Ti2V3Mo2 (C2/m, No. 12)
functional: PBEsol+DMFT
maximum long-time d-shell magnetic moment in the paramagnetic phase: 0.507 μB
largest instantaneous d-shell moment m_inst: 1.987 μB
effective mass enhancement: 1.314

Sc9HfAl2 (P4/mmm, No. 123)
functional: MVS
density of electronic states g(E) within roughly 0.4 eV on either side of the Fermi level: 1.163 states/eV per atom